- bare cubic TaN(100), distorted, surface N atom (bonded to 2 Ta, and to P of the adsorbate; 0.9 Å above the adsorbate-free surface's top heavy atom) beside reacted PCl3 (split into P (on N and Ta) and 3 × Cl (on Ta)), coverage 0.65 per nm²: r2SCAN+rVV10 (remark: the thin slab distorts; the surface is metastable, as it has a lower form; other products may be lower) min. N-Ta bond distance 2.02 Å, longest N–Ta bond length 2.03 Å, r(N_surf–P_ads) 1.73 Å